## orthorhombic La<sub>3</sub>YAu<sub>2</sub> (Pmc2<sub>1</sub>)
DFT (r2SCAN) results
volume-normalized absorption cross section of a small nanosphere in water (400–700 nm): 21 μm²/μm³
volume-normalized absorption cross section of a small nanosphere in water (700–1350 nm): 4.5 μm²/μm³

## orthorhombic Cs<sub>2</sub>Ni<sub>3</sub>Se<sub>4</sub> (Fmmm)
r2SCAN+rVV10 shifted to the HSE06 gap results
index of refraction along a at a wavelength of 589 nm: 2.90
refractive index n<sub>b</sub> at 589 nm: 2.90
refractive index at 589 nm for light polarized along c: 2.77

## rhombohedral MnAu<sub>12</sub>Al<sub>6</sub> (R-3)
DFT (r2SCAN) results
PDOS(E<sub>F</sub>) of manganese 3d orbitals per eV per atom of Mn: 0.18
PDOS(E<sub>F</sub>) of gold 5d orbitals per eV per atom of Au: 0.077
PDOS(E<sub>F</sub>) of aluminum 3p orbitals per eV per atom of Al: 0.38

## Ba3ZnMo2O9 (C2)
r2SCAN+U results
shear modulus of elasticity: 65.3 GPa
elastic modulus: 169 GPa
Poisson's ratio ν: 0.30
calculated density: 6.66 g/cm3
K: 139 GPa
universal anisotropy index (5G_V/G<sub>R</sub> + K<sub>V</sub>/K<sub>R</sub> − 6): 0.49